Calculated properties

CeCsF6Na [No. 163] was studied in DFT-r2SCAN, where its shortest Ce–F bond length equals 2.17 Å, its shortest Na–F bond length equals 2.31 Å and its shortest Cs–F bond length equals 3.03 Å.
Within DFT-r2SCAN, Au2CuGa [No. 38] is found to have a per-atom electron population of the occupied Au(5d) states of 9.7, an occupied Au 5d band center relative to the Fermi level of -5.12 eV, a per-atom electron population of the occupied Cu(3d) states of 9.8, an occupied Cu 3d band center relative to the Fermi level of -2.73 eV, a per-atom electron population of the occupied Ga(4s) states of 1.3 and an occupied Ga 4s band center relative to the Fermi level of -7.02 eV.
Within r2SCAN+rVV10, Cl7Rb3Tc [No. 8] is found to have a spacing between the uppermost valence band and the next one of like spin of 0.06 eV.
Within DFT-HSE06, BaPuTi2O6 [Pmmm] is found to have a calculated energy gap for one spin direction of 4.56 eV.
BGe2Pt8 [No. 12] was studied in DFT-r2SCAN, where its per-atom electron population of the occupied Pt(5d) states equals 9.0, its occupied Pt 5d band center relative to the Fermi level equals -3.51 eV, its per-atom electron population of the occupied Ge(4s) states equals 1.4, its occupied Ge 4s band center relative to the Fermi level equals -10.02 eV, its per-atom electron population of the occupied Ge(4p) states equals 2.7 and its occupied Ge 4p band center relative to the Fermi level equals -5.28 eV.
CuPd3Te [No. 11] was studied in DFT-r2SCAN, where its heat of formation equals -0.18 eV atom⁻¹.
In3SeF7 [P3m1] was studied in DFT-HSE06, where its calculated minimum direct band gap equals 3.96 eV and its calculated E_g^SOC equals 3.79 eV.
Within DFT-r2SCAN, LuO3Sc [No. 62] is found to have a dE_g/dP of 8.2 meV/GPa, a calculated ∂E_g/∂(ln V) of -1.45 eV, a calculated volume deformation potential of the minimum direct band gap of -1.63 eV and a modulus of hydrostatic compression of 177 GPa.